Simulation summary

Compound & System & Theory & Remark & VRH bulk modulus [GPa] & Shear modulus (Voigt–Reuss–Hill average) [GPa] \\
\hline
orthorhombic Pca21 HfO$_2$ in which Y takes 12.5% of the metal sites by filling one adjacent metal plane after another normal to the a axis and 3.12% of the O atoms are removed to balance the charge & relaxed lattice, Hf$_{28}$Y$_4$O$_{62}$ simulation cell & PBEsol & not checked against measurements & 211 & 92 \\
Y+V co-substituted ZrO$_2$ with the tetragonal P42/nmc structure (cation-site fractions: 3.12% Y, 3.12% V) & zero pressure, one Zr$_{30}$YVO$_{64}$ SQS & r²SCAN+rVV10 & not checked against measurements & 189 & 67 \\
Pca2₁ ZrO$_2$ with Ge on 12.5% of cation sites, the dopants filling neighbouring cation planes one after another along a & relaxed lattice, Zr$_{28}$Ge$_4$O$_{64}$ simulation cell & r2SCAN & not checked against measurements & 195 & 94 \\
Sc+Ta co-substituted ZrO$_2$ with the tetragonal P42/nmc structure (cation-site fractions: 3.12% Sc, 3.12% Ta) & zero pressure, one Zr$_{30}$ScTaO$_{64}$ SQS & r²SCAN+rVV10 & not checked against measurements & 193 & 67 \\
HfO$_2$:Ce (Pca2₁, Ce on 9.38% of cation sites) & zero pressure, one Hf$_{29}$Ce$_3$O$_{64}$ SQS & LDA & not checked against measurements & 234 & 111 \\
polar Pca2₁ Hf$_{0.5}$Zr$_{0.5}$O$_2$ containing Pb on 6.25% of cation sites together with compensating O-site vacancies on 3.12% of O sites & zero pressure, one Hf$_{15}$Zr$_{15}$Pb$_2$O$_{62}$ SQS & r2SCAN & not checked against measurements & 185 & 98 \\
t-phase ZrO$_2$ (P42/nmc) with 6.25% Co (cation-site basis) and 3.12% compensating O vacancies (O-site basis) & zero pressure, one Zr$_{30}$Co$_2$O$_{62}$ SQS & r²SCAN+rVV10 & not checked against measurements & 167 & 60 \\
polar Pca2₁ HfO$_2$ containing Fe on 6.25% of cation sites together with compensating O-site vacancies on 1.56% of O sites & zero pressure, one Hf$_{30}$Fe$_2$O$_{63}$ SQS & HSE06 & not checked against measurements & 191 & 105 \\
polar orthorhombic (Pca21) ZrO2 with Gd on 6.25% of the cation sites, Ti on 3.12% of the cation sites and compensating vacancies on 1.56% of the O sites & stress-free, one quasi-random Zr29Gd2TiO63 cell & PBEsol & not checked against measurements; uncertain, as one strain is very soft & 200 & 92 \\
Hf$_{0.75}$Zr$_{0.25}$O$_2$, polar orthorhombic Pca21 structure, O sublattice 4.69% vacant with no charge compensation & zero pressure, one Hf$_{24}$Zr$_8$O$_{61}$ SQS & LDA & not checked against measurements & 222 & 110 \\
polar Pca2₁ ZrO$_2$ containing Dy on 6.25% of cation sites together with compensating O-site vacancies on 1.56% of O sites & zero pressure, one Zr$_{30}$Dy$_2$O$_{63}$ SQS & PBEsol & not checked against measurements & 202 & 94 \\
polar orthorhombic (Pca21) Hf0.5Zr0.5O2 with Ti on 18.8% of the cation sites & stress-free, one quasi-random Hf13Zr13Ti6O64 cell & r2SCAN & not checked against measurements; uncertain, as one strain is very soft & 129 & 85 \\